bare a-InGaZnO₄, O atom (bonded to 2 H, and to Zn of the surface; donating an H bond to O) of intact adsorbed H2O, coverage 0.86 per nm²; PBEsol ΔSCF on r2SCAN+rVV10 geometries (remark: not checked against measurements; one small patch, and a learned potential made the glass; at best metastable, as a reacted form is lower); O 1s XPS peak shift in binding energy, referenced to O with 2 bonded H neighbours in H₂O vapour -0.44 eV